HSE06 hybrid DFT run on Pd₆Pt₂Nb (space group C2/m), (001) face, 11.8-Å-thick slab finished: work function = 4.95 eV
r2SCAN meta-GGA run on CaLa4Au5, (110) film, about 10 Å thick ({110} on the underlying cubic axes), with Y for the outermost Ca finished: work function = 2.83 eV
r2SCAN meta-GGA run on AlV₃ (space group Cmmm), (010) face, 6.4-Å-thick slab finished: work function = 4.72 eV
DFT (PBEsol) run on Cu₉Ag (space group Pmmm), (110) face, 6.3-Å-thick slab (remark: doubtful) finished: work function = 4.87 eV
HSEsol run on AlMnV₄ (space group P4/mmm), (110) face, 4.2-Å-thick slab finished: work function = 4.64 eV
DFT (PBEsol) run on PtSbSe (space group P3m1), (11-20) surface, 11.7 Å film finished: work function = 4.96 eV
HSE06 hybrid DFT run on NiCuAl2 (space group R3m), (11-20) surface, 4.1 Å film finished: work function = 4.32 eV
DFT (PBEsol) run on In₅NiRh₄ (space group P4/mmm), (110) face, 8.8-Å-thick slab finished: work function = 4.63 eV
MS-PBEl run on TaMo3S4Se4, sheet (remark: doubtful) finished: work function = 5.42 eV
HSE06 hybrid DFT run on ordered Zr₀.₂Ti₀.₈ (space group I4/m), (110) face, 13.9-Å-thick slab finished: work function = 3.41 eV
HISS run on YCuP (space group P-6m2), (11-20) surface, 5.8 Å film finished: work function = 3.73 eV
r2SCAN+D3(BJ) run on TaHfCN (space group P3m1), (112̄0) face, 4.6-Å-thick slab finished: work function = 3.96 eV
r2SCAN+SOC run on Al₂PdPt₂Zr₃Mg (space group Amm2), (110) face, 5.2-Å-thick slab finished: work function = 3.71 eV
HSE06 hybrid DFT run on SrPdZnGe2 (space group I-4m2), (100) surface, 4.3 Å film finished: work function = 3.26 eV
r2SCAN meta-GGA run on Ga (space group Cmcm), (010) surface, 12.0 Å film finished: work function = 4.48 eV [measured: Ga (phase not stated): work function = 4.2 eV (polycrystal or average over low-index faces)]
WC run on Ti5AlPb2 (space group I4/mcm), (101) surface, 11.6 Å film finished: work function = 3.56 eV